Calculated properties

formula	symmetry	system	method	remark	result	lab value
Mn2Co3Si	Cmmm	-	the study of a magnetic slab (r²SCAN)	-	surface moment enhancement Δm of the element with the largest magnetic moment 0.45 Bohr magnetons	-
CaZn2Ge2	I4/mmm	-	r2SCAN	-	heat of formation -0.4 eV/atom	-
CsFe2S3	Cmcm	-	r2SCAN	-	site magnetic moment (max.) 3.11 Bohr magnetons; magnetization 0.00 T; ferromagnetic stabilization energy relative to the lowest competing magnetic order -494 meV per magnetic atom	-
Bi3Te4	R-3m	-	rev-vdW-DF2	-	calculated density 7.82 g/cm3; energy above the convex hull of competing phases 49 meV atom⁻¹; density of states at the Fermi energy 0.49 per eV per atom	-
orthorhombic ZnGeN2	-	-	r²SCAN+rVV10	-	net spin moment 0.0 μB per atom	-
Zr6RuO	Pmc21	-	r2SCAN	-	shear modulus 48 GPa; elastic modulus (E) 126 GPa	-
Rb2CdGeSe4	I-42m	-	r2SCAN	-	net spin moment 0.0 μB per atom	-
(20-1) Li2Ta3N5 surface	C2/m	-	r2SCAN	-	vacuum work function 3.2 eV	-
Mg2MnF6	P42/mnm	-	r²SCAN+rVV10	the magnetic order is undecided	site magnetic moment (max.) 4.21 Bohr magnetons; magnetization 0.57 T; ferromagnetic stabilization energy relative to the lowest competing magnetic order 0.0 meV per magnetic atom	-
orthorhombic SrSnO3	Pnma	(001) surface	r²SCAN+rVV10	-	surface formation energy 1.6 J m⁻²	-
rhombohedral Bi2Se3	R-3m	-	rev-vdW-DF2	-	heat of formation -0.4 eV/atom	formation enthalpy -33.9 kcal/mol (298 K, vapour pressure)
MgCd2Se3	Imm2	neutral Se vacancy defect (VSe)	r²SCAN+rVV10	-	vacancy-induced change in total magnetic moment 0.00 Bohr magnetons	-
PdAs2O6	P-31m	-	PBEsol	-	net spin moment 0.0 μB per atom	-
Sc4TaRu5	P4/mmm	(215) surface	r2SCAN	-	surface formation energy 2.4 J m⁻²	-
CsCu2VSe4	Ama2	-	r2SCAN	-	mean atomic volume 27 Å³ per atom	-
Sc2ZnO	R-3m	-	r2SCAN	-	calculated density 4.67 g/cm3; energy above the convex hull of competing phases 147 meV atom⁻¹; cohesive energy 4.78 eV/atom; density of states at the Fermi energy 0.53 per eV per atom	-
SrSe2O5	P-1	(010) surface	r2SCAN	-	surface formation energy 0.3 J m⁻²	-
(116) chalcopyrite MgGeAs2 surface	-	-	r²SCAN+rVV10	-	surface formation energy 0.8 J m⁻²	-
(110) MgHgSnSe4 surface	I-4	-	r²SCAN+rVV10	-	surface formation energy 0.6 J m⁻²	-
(110) Ta8Sn surface	I4/mmm	-	PBEsol	-	surface formation energy 2.1 J m⁻²	-
double perovskite Sr2LaBiO6	-	-	r²SCAN+rVV10	-	net spin moment 0.0 μB per atom	-
Fe2P-type Pt2Ge	P-62m	-	optB86b-vdW	-	heat of formation -0.3 eV/atom	-
(110) ZnGaAlO4 surface	Imma	same orientation, cut at a different position	r2SCAN	may be polar	surface formation energy 2.0 J m⁻²	-
SrGa2(SeO3)4	P-1	-	HSE06	-	theoretical minimum direct band gap 5.84 eV; theoretical Eg^SOC 5.80 eV; calculated density 4.61 g/cm3; energy above the convex hull of competing phases -10 meV atom⁻¹	-
Lu4SiS3	I4/mmm	pair: S Si	PET-MAD, in a cluster expansion on structures that the potential relaxed and DFT didn't	-	order–disorder Tc (MLIP cluster expansion) 470 K; complete disordering temperature (MLIP-based cluster expansion) 530 K; antisite concentration at 1000 K from a cluster expansion fitted to a machine-learned potential 75 %; E_ord (MLIP-CE) 26 meV atom⁻¹	-
Ag2CuPTe4	I-4	-	r²SCAN+rVV10	-	calculated density 6.04 g/cm3; energy above the convex hull of competing phases 88 meV atom⁻¹; cohesive energy 2.99 eV/atom; density of states at the Fermi energy 0.01 per eV per atom	-
ZnBeSi2N4	Pc	-	a fit to the RPA's screening (on r²SCAN's bands)	-	screening wave vector 1.48 Å⁻¹	-
Sr4Zr3TiO12	P21	(101) surface	r2SCAN	-	surface formation energy 1.3 J m⁻²	-
(101) SrRu2B2 surface	Fddd	-	r2SCAN	-	surface formation energy 1.4 J m⁻²	-
BaLaTe4	Pmma	-	r2SCAN	-	net spin moment 0.0 μB per atom	-
(11-21) Ba3MgSb2O9 surface	P63/mmc	-	r2SCAN	-	surface formation energy 1.1 J m⁻²	-
Gd2HgO4	C2/m	(111) surface	r2SCAN	-	surface formation energy 0.7 J m⁻²	-